With DFT-HSE06, we obtain for a sheet of BiSbTe3 in R3m (1 layer) (remark: doubtful) a CBM depth below vacuum of 4.21 eV.

With DFT-r2SCAN, we obtain for a lead-for-bismuth substitution in TaBiN2S in P-6m2, No. 187 (substituted fraction x = 1/6) a DOS within ~0.4 eV of E_F of 0.168 states/eV per atom.